Simulation summary

crystal & system & functional & lowest Hirshfeld spin population on one Cl atom & highest Hirshfeld spin population on one Cl atom \\
\hline
gaseous SbOCl3⁻ & doublet, anion of: trichlorooxoantimony & ωB97X-D3(BJ) & 0.08 & 0.22 \\
gaseous W(tBu)Cl5⁻ & doublet, anion of: (tert-butyl)pentachlorotungsten & ωB97X-D3(BJ) & 0.01 & 0.07 \\
gaseous CoOCl2⁺ & quintet, rearranged, cation of: dichlorooxocobalt & ωB97X-D3(BJ) & 0.02 & 0.04 \\
gaseous Ge(iPr)Cl3⁻ & doublet, anion of: trichloro(isopropyl)germane & ωB97X-D3(BJ) & 0.07 & 0.19 \\